{"compound": "Nb at the Σ11 (113)[1-10] STGB in bcc Mo", "system": "one Mo atom replaced by solute per 0.99 nm² of GB, 3.1 Å from the boundary plane", "method": "r2SCAN", "remark": "this method missed its lab check", "solute segregation energy, referenced to a substitutional site in bulk Mo (negative values favour segregation) [eV]": -0.06}
{"compound": "clean (110) surface of NiAl", "system": "Al atom (bonded to 3 Cl, and to Ni of the surface) of intact adsorbed AlCl3, adsorbed at a surface density of 1.08 × 10¹⁴ per cm²", "method": "r2SCAN ΔSCF on r2SCAN+rVV10 geometries", "remark": "its lab check passed, but had no case like this; its calibration, in a metal, may not carry over", "Al 2p3/2 core-level binding energy (CLBE, Fermi-level reference, aligned to one measured peak) [eV]": 73.94}
{"compound": "a shorted capacitor of wurtzite Al0.67Sc0.33N (0001) between Al(111) electrodes", "system": "12 cation planes thick, ordered alloy with zigzag chains of the rarer cation, fcc Al strained to fit the film, abrupt single-domain model", "method": "HSE06 band edges on the r2SCAN+rVV10 line-up", "remark": "this method missed its lab check; an electrode reconstructed", "electron injection barrier at the electrode from which the polarization points away [eV]": 1.25, "E_C − E_F at the interface that the polarisation points towards [eV]": 1.46, "hole barrier height for polarization directed away from the interface [eV]": 2.99, "E_F − E_V at the interface that the polarisation points towards [eV]": 2.78}
{"compound": "polar o-ZrO2 with 3.12% of the cations replaced by Ca and 1.56% of the O sites left vacant as compensation", "system": "ε = -2% (biaxial), (111) film, Zr31CaO63 SQS supercell, uniform P reversal along the tetragonal-mediated path", "method": "r2SCAN", "remark": "not checked against measurements", "polarization switching barrier [meV per formula unit]": 31.0, "energy offset of the reversed-polarization state from the starting state, without dopant migration [meV per formula unit]": 19.3, "switched charge density along c divided by two (P_s) [μC cm⁻²]": 49.8}
{"compound": "Y in place of Al paired with O in place of N at the 180° domain wall on (10-10) in wurtzite AlN", "system": "the zigzag inversion boundary IDB*, charge +1, defect at (0.333, 0.667, 0) and (-0.333, 0.333, 0) of the non-polar parent's cell, one defect per 93 Å² of wall", "method": "r2SCAN on r2SCAN+rVV10 geometries", "remark": "not checked against measurements; uncorrected for its images' field, which can attract the wall", "defect binding energy at the domain wall, where positive values favor binding [eV]": 0.192, "absolute domain-to-domain energy difference of the defect [eV]": 0.000}
{"compound": "Ti(NH)F* dissociation into TiF* and NH* on the N/Ti-terminated TiN(100) surface", "method": "rev-vdW-DF2", "remark": "this method puts whole depositions too far uphill", "reaction energy relative to isolated adsorbed species, without coadsorbate interactions [eV]": 2.40}
{"compound": "indium gallium zinc oxide InGaZnO4", "space_group": "P2/m, monoclinic", "system": "(Mg(Zn)–V(Zn)) defect complex, Ga and Zn ordered in rows, charge -1, spin 1/2, about C1 symmetry, nucleus: Mg with 5 O at 1.98 to 2.09 Å, part of the defect, 4.02 Å from the atom with the most spin", "method": "r2SCAN on HSE06 geometries", "remark": "this charge is never the stable one", "²⁵Mg NQCC [MHz]": -4.33, "Voronoi spin population of the atom [electrons]": 0.000}
{"compound": "bond scission in SiBrCH3* yielding SiCH3* + Br* on hexagonal MoSi2(10-11) terminated by Si atoms", "method": "rev-vdW-DF2", "remark": "not checked against measurements; the surface itself rearranges", "reaction energy relative to isolated adsorbed species, without coadsorbate interactions [eV]": -0.55}
{"compound": "oxygen vacancy (V_O) in amorphous gallium zinc oxide with Ga:Zn = 1:2", "system": "averaged over all O with 1 Ga and 2 Zn nearest neighbours", "method": "r2SCAN", "remark": "a learned potential made the glass; not checked against measurements", "energy relative to the average O site, charge +2 [eV]": -0.13}
{"compound": "fcc Ir symmetric tilt Σ5 (310)/[001] GB with Ru solute", "system": "Γ = 1/0.94 atoms/nm²", "method": "RPBE", "remark": "only its sign in r2SCAN was checked against measurements", "change in ideal work of separation per segregant atom, Rice-Wang thermodynamic model, segregant at its most favourable site on either fracture surface (negative if embrittling) [eV]": 0.01}
{"compound": "a-Ta2O5 slab with 4.7 surface OH per nm²", "system": "reaction O-H* + MoO2Br2 → O-MoO2Br* + HBr, 1.27 nm² supercell, gas pressure 10 Pa", "method": "transition-state theory on optB88-vdW//r2SCAN+rVV10", "remark": "r2SCAN+rVV10 missed its lab check on sticking probabilities; a lower path may exist; includes a surface proton's move; one patch of a glass that a learned potential made; the product isn't quite the equation's; the slab has a lower form; with estimated vibrations", "log10 of the site-normalised net rate (s⁻¹) at 150 °C, parallel reactions not considered": 4.2, "log10 of the site-normalised net rate (s⁻¹) at 250 °C, parallel reactions not considered": 4.1, "log10 of the site-normalised net rate (s⁻¹) at 350 °C, parallel reactions not considered": 4.1, "log10 of the site-normalised net rate (s⁻¹) at 450 °C, parallel reactions not considered": 4.0}
{"compound": "clean Cu(111)", "system": "ordered monolayer of the amine C4H11N (R-NH2 → RNH2*, R = butyl), packing density 3.64 molecules/nm², 1 per supercell", "method": "optB88-vdW on rev-vdW-DF2 geometries", "remark": "this kind of calculation missed its lab check; such changes were mostly too negative; noisy by about 0.05 eV", "overlayer-induced change in work function ΔW [eV]": -2.37}